With r²SCAN+rVV10, we obtain for the (0001) surface of Si2Te3 in P-31m a surface formation energy of 0.2 J/m2.
With r2SCAN, we obtain for the (112) surface of Ti6Co7Ga16 in I4/mmm a surface formation energy of 1.5 J/m2.
With r²SCAN+rVV10, we obtain for the (201) face of byströmite (magnesium antimonate) a surface formation energy of 1.8 J/m2.
Calculations on Ti4SiN3(10-11) surface in P6_3/mmc with r2SCAN yield a surface formation energy of 1.9 J/m2.
With r²SCAN+rVV10, we obtain for the (201) surface of InSn3Bi in P21/m a surface formation energy of 0.4 J/m2.
With r2SCAN, we obtain for Cu8Mg4Ge4NTe15(210) surface in Cm a surface formation energy of 0.4 J/m2.
Calculations on KSbTeO6(211) surface in Imma with r2SCAN (remark: may be polar) yield a surface formation energy of 1.2 J/m2.
With r2SCAN, we obtain for the (211) surface of Sc2TcSi2 in P4/mbm a surface formation energy of 1.9 J/m2.
With r2SCAN, we obtain for the (01-12) surface of Y3MnCo8 in R-3m a surface formation energy of 1.7 J/m2.
With r²SCAN+rVV10, we obtain for K2AgBiCl6(331) surface in Fm-3m (remark: perhaps lowered by a distortion) a surface formation energy of 0.2 J/m2.
Calculations on ScZr5N4(11-2) surface in C2/m with PBEsol yield a surface formation energy of 1.6 J/m2.
With r2SCAN, we obtain for HfNiAu(210) surface in Pnma (no spin) a surface formation energy of 1.6 J/m2.
With r2SCAN, we obtain for BaNd2CoO5(011) surface in Immm a surface formation energy of 1.0 J/m2.
Calculations on PdAu(111) surface in Pmma with r2SCAN yield a surface formation energy of 1.4 J/m2.
Calculations on the (11-1) surface of InGaTe3 in Cc with r2SCAN (remark: perhaps lowered by a distortion) yield a surface formation energy of 0.4 J/m2.
With r²SCAN+rVV10, we obtain for ZnAl4As4Se(11-23) surface in R3m (remark: may be polar) a surface formation energy of 1.0 J/m2.